{"formula": "InGaZnO4 in a low-density amorphous state at 4.75 g/cm³", "case": "O atom (bonded to 1 In and 2 Zn; 3.08 Å from the defect) at an O vacancy holding one H (charge -1; as H on metal; the missing O was bonded to 1 In and 2 Ga; nearest metals Ga at 1.6 Å, Ga at 1.8 Å, In at 2.3 Å, Zn at 3.2 Å and Zn at 3.2 Å)", "xc": "DFT-r2SCAN", "remark": "not checked against measurements; a learned potential made the glass; metals trap two of the electrons, and in HSE06 such forms are almost never as stable as charge +1; without the cell's charged background, about 0.2 eV higher per unit of positive charge; with the core hole its sign may differ", "initial-state chemical shift of the O 1s binding energy from its mean in the defect-free film [eV]": -0.39, "initial-state ΔBE(O 1s) vs. the same atom without the defect [eV]": -0.02}
{"formula": "restructured amorphous SiO2 bearing OH groups, of which 1.4 per nm² have been replaced with fluorine", "case": "reaction OH(surface) + HF(g) → F(surface) + H2O(g), 1.45 nm² surface cell", "xc": "RPA@PBEsol//r2SCAN+rVV10", "remark": "not checked against measurements; one patch of a glass that a learned potential made", "average ΔE of reaction over the coverage range from zero to the present coverage [eV]": -0.37}
{"formula": "amorphous In-Ga oxide (In:Ga = 2:1)", "case": "O atom (bonded to 2 In and 1 Ga; 3.02 Å from the defect) at interstitial H (charge -1; as H on metal; nearest metals In at 1.9 Å, In at 1.9 Å, In at 2.8 Å, In at 3.0 Å and In at 3.3 Å)", "xc": "DFT-r2SCAN", "remark": "not checked against measurements; a learned potential made the glass; usually not the lowest form at this charge; includes a lasting rearrangement of the glass; without the cell's charged background, about 0.2 eV higher per unit of positive charge; with the core hole its sign may differ", "initial-state chemical shift of the O 1s binding energy from its mean in the defect-free film [eV]": 0.48, "initial-state ΔBE(O 1s) vs. the same atom without the defect [eV]": -0.18}
{"formula": "amorphous HfO2 with 6.7 OH per nm²", "case": "reaction [C4H12NSi]* + Ru(tmm)(CO)3 → [C4H12NSi]Ru(tmm)(CO)2* + CO (Ru(tmm)(CO)3 = tricarbonyl(trimethylenemethane)ruthenium) at a full inhibitor layer of bis(dimethylamino)dimethylsilane (bound by SiMe2(NMe2)2 + H* → SiC4H12N* + C2H7N; 1.7 per nm²), less one molecule per cell,, 1.19 nm² cell", "xc": "HSE06-D3(BJ)//r2SCAN+rVV10", "remark": "not checked against measurements; one patch of a glass that a learned potential made", "E(adsorbed products) − E(separated reactants) [eV]": 0.50, "ΔE, separated reactants → separated products [eV]": 0.97}
{"formula": "the reaction CoH* + H* → Co* + H2* on Si-terminated CoSi2(111)", "xc": "rev-vdW-DF2", "remark": "this method missed its lab check; probably too high; only an estimate, as no saddle converged", "activation energy relative to the separately adsorbed reactants [eV]": 0.53}
{"formula": "amorphous Si3N4 with 4.3 NH2 and 4.3 NH per nm²", "case": "full inhibitor layer of acetylacetone (enol) (bound by Hacac + NH2* → C5H7O2* + NH3), 1.16 nm² cell, 3.4 molecules per nm²", "xc": "r2SCAN+rVV10", "remark": "one patch of a glass that a learned potential made; the slab has a lower form; this layer may not form", "highest occupied level of the slab relative to vacuum [eV]": -5.10, "E_CBM − E_vac of the slab [eV]": -2.31}
{"formula": "the gas-phase dissociation Ni(C2H4)(CO)2 → Ni(C2H4)(CO) + CO", "xc": "B2GP-PLYP-D3(BJ)//ωB97X-D3(BJ)", "remark": "not checked against measurements", "bond strength (BDE, 0 K) [eV]": 1.84}
{"formula": "reaction Ni(PF3)4* → Ni(PF3)3* + PF3* on Ni-terminated δ-Ni2Si(100) (axes b < a < c)", "xc": "harmonic transition-state theory on rev-vdW-DF2", "remark": "this method missed its lab check on barriers; the barrier may be too low, as DFT didn't follow the whole path; no saddle, as the path falls straight to the products; a reactant or product has no intact minimum", "base-10 logarithm of the forward reaction rate constant in s⁻¹ at 200 °C": 11.7, "base-10 logarithm of the forward reaction rate constant in s⁻¹ at 300 °C": 11.6, "base-10 logarithm of the forward reaction rate constant in s⁻¹ at 400 °C": 11.5, "log10 of the reactive sticking coefficient at 300 °C": -1.7}
{"formula": "Ir-Al compound IrAl", "sg": "Pm-3m", "case": "H_i migration, without tunneling correction", "xc": "r2SCAN + harmonic transition-state theory", "remark": "not checked against measurements; the real crystal is probably full of vacancies, unlike this ideal one; most of the impurity would be trapped at vacancies, so a measured diffusivity would be lower", "diffusion isotope effect DD/DH (T = 100 °C)": 0.92, "diffusion isotope effect DD/DH (T = 400 °C)": 0.79, "diffusion isotope effect DD/DH (T = 800 °C)": 0.74}
{"formula": "an adlayer of atomic N on Si-terminated HfSi(210) (axes b < c < a)", "case": "1.07 nm² cell", "xc": "optB88-vdW//rev-vdW-DF2", "remark": "not checked against measurements; the surface itself rearranges; lies above a mixture of thinner and denser layers in rev-vdW-DF2", "integral formation energy per adsorbate at 9.4 nm⁻², referred to gaseous N2 [eV]": -1.19}
{"formula": "In + Br⁺ dissociation channel of gas-phase InBr⁺", "xc": "ωB97M-V//ωB97X-D3(BJ)", "remark": "not checked against measurements", "reaction energy for dissociation at 0 K [eV]": 6.27}
{"formula": "GaN(0001), with NH2 on three in four of the top Ga atoms and NH3 on the rest", "case": "band of the torsion of NH2 bonded to Ga (the 4th highest in wavenumber of 4 such; 2 modes per cell), 1.0 nm² cell", "xc": "DFT-PBEsol", "remark": "not checked against measurements; the slab has an unscreened polarization field; less sure, as it couples to atoms that were held; rough, from few k-points", "IR band intensity per simulation cell (sum over both field directions parallel to the surface) [km/mol]": 770}
{"formula": "the reaction SiI3CH3* → SiI2CH3* + I* on Cu(111)", "xc": "RPBE//rev-vdW-DF2", "remark": "not checked against measurements", "reaction energy for separately adsorbed reactants and products [eV]": -0.35}
{"formula": "pristine TiN(100)", "xc": "RPBE ΔSCF on r2SCAN+rVV10 geometries", "remark": "its lab check passed, but had no case like this", "bulk N 1s BE (interior line, vs. EF, calibrated to one measured peak) [eV]": 397.22}
{"formula": "amorphous Ga-Zn-O with Ga:Zn = 1:2", "case": "Zn atom (bonded to 4 O at 1.88 to 2.04 Å), defect-free, melt-quenched sample 2", "xc": "r2SCAN with semicore states", "remark": "such values missed their lab check; a learned potential made the glass", "⁶⁷Zn quadrupolar coupling constant C_Q [MHz]": 32.1}
{"formula": "V_O defect in the interface region of a-SiO2 on a-InGaZnO4, interface model 2", "case": "a-SiO2 side, 5.7 Å from interface 1, site with 2 Si nearest neighbors", "xc": "DFT-HSE06", "remark": "one site in one model; this method missed its lab check; includes rebonding", "mass-weighted displacement ΔQ between charge states +2 and 0 [amu^½ Å]": 22.9}
{"formula": "isolated neutral Ar–Zn atom pair", "case": "lowest state found, E(AB) − E(A) − E(B)", "xc": "scalar-relativistic PBE0", "remark": "not checked against measurements", "pair interaction energy at an interatomic distance of 0.5 Å [eV]": 1045.5, "pair interaction energy at an interatomic distance of 0.6 Å [eV]": 565.6, "pair interaction energy at an interatomic distance of 0.7 Å [eV]": 317.8, "pair interaction energy at an interatomic distance of 0.8 Å [eV]": 191.4, "pair interaction energy at an interatomic distance of 0.9 Å [eV]": 122.3, "pair interaction energy at an interatomic distance of 1 Å [eV]": 80.97}
{"formula": "gaseous Si(vinyl)2⁻", "case": "doublet, anion of: divinylsilicon", "xc": "ωB97X-D3(BJ)", "zero-point energy correction [eV]": 2.240}
{"formula": "gamma-InSe", "sg": "R3m", "case": "interstitial Mg", "xc": "r2SCAN+rVV10 with HSE06 band edges + a hydrogenic model with r2SCAN's band mass", "remark": "a lower state may be missing", "trap level Et − Ev (+2/+1) [eV]": 1.08, "trap depth Ec − Et (+2/+1) [eV]": 0.08}
{"formula": "gaseous 1,3-diisopropyltriazene (Htriaz)", "case": "N atom (bonded to H, N and C), molecule in vacuo", "xc": "PBEsol ΔSCF on r2SCAN+rVV10 geometries", "N 1s BE (vs. E_vac, one-point calibration to experiment) [eV]": 405.51, "ΔBE(N 1s) vs. gas-phase NH3 (reference N bonded to 3 H) [eV]": -0.01}
{"formula": "the gas-phase ion-pair formation e⁻ + Pt(cod) → Pt⁻ + cod⁺ + e⁻", "case": "cod: 1,5-cyclooctadiene", "xc": "B2GP-PLYP-D3(BJ)//ωB97X-D3(BJ)", "remark": "not checked against measurements", "thermodynamic energy threshold E_thr at 0 K [eV]": 9.29}
{"formula": "the gas-phase reaction RhO2 → Rh + O2", "xc": "r2SCAN+rVV10//PBE0-D3(BJ)", "remark": "the same calculation in ωB97M-V missed its lab check on main-group barriers; the saddle lies below the separated products", "ΔH‡_298 (single step) [kJ mol⁻¹]": 311.7}
{"formula": "CH3CO(ads) → CH3(ads) + CO(ads) on Pt(111)", "xc": "r2SCAN+rVV10//rev-vdW-DF2", "remark": "not checked against measurements", "reaction energy for separately adsorbed reactants and products [eV]": -0.59}
{"formula": "sapphire (Al2O3)", "case": "Ge_i migration, path: the lowest for long-range travel, charge +4", "xc": "DFT-HSE06", "remark": "a rival form or path lies close; not checked against measurements", "activation volume for migration (positive when the barrier increases with pressure) [Å³]": 7.3, "strain derivative of the migration barrier for biaxial strain in the (001) plane (tensile positive) [meV/%]": -26, "lower limit over orientations of the slope of hopping barrier versus tensile strain, uniaxial loading along [100] [meV/%]": -67, "max. dE_m/dε over orientations (uniaxial stress ∥ [100], tensile ε > 0) [meV/%]": 20}